First-principles data

## LaSc3S4 (lanthanum scandium sulfide) [Pm-3m, cubic], (001)-plane biaxial strain: -0.75%
r²SCAN results
volumetric mass density: 4.194 g/cm3
avg. NN distance rNN: 2.701 angstrom
minimum first-shell distance around S: 2.701 angstrom
maximum distance from S to its first-shell neighbors: 2.727 angstrom
perpendicular strain ε⊥ along the (001) normal: 0.190 %

## Ba4BrSbSe2 [I4/mmm, tetragonal]
GGA-PBEsol results
remark: doubtful
effective mass of electrons: 0.33 m₀